formula; symmetry; functional; remark; mixing enthalpy with respect to P-6m2 NaBC and P-6m2 LiBC [meV atom⁻¹]
ordered Na0.75Li0.25BC; P-6m2, No. 187; r2SCAN; doubtful: the cell and its end members may not have kept one structure; 24.32
ordered Na0.25Li0.75BC; P-6m2, No. 187; WC; doubtful: it includes the strain energy of another functional's geometry; 26.11